First-principles data

[r2SCAN ΔSCF] underdense amorphous InGaZnO4 of density 4.75 g/cm³, O atom (neighbours Zn at 1.82 Å (which has 3 O), In at 2.10 Å (5 O), In at 2.23 Å (5 O); 3.91 Å from the defect) at an O vacancy (charge 0; the missing O was bonded to 3 In and 1 Ga; nearest metals In at 2.0 Å, Ga at 2.0 Å, In at 2.2 Å, In at 2.5 Å and Zn at 3.5 Å) (remark: not checked against measurements; a learned potential made the glass): XPS chemical shift ΔEb of the O 1s level relative to its mean in the defect-free film = -1.01 eV